formula  case  theory  remark  mean nearest-neighbor distance of In [Å]  shortest nearest-neighbor distance of In [Å]  longest nearest-neighbor distance of In [Å]  displacement of In from the lattice site [Å]  mean nearest-neighbor distance of the replaced atom in the undoped host [Å]
hexagonal wurtzite-phase CdSe, space group P6₃mc (No. 186), with In on 6.25% of the Cd sites (1.1×10^21 cm^-3)  periodic array of neutral dopants, at the undoped r2SCAN+rVV10 lattice, site symmetry 3m  DFT (r2SCAN)  not checked against measurements  2.669  2.667  2.676  0.02  2.642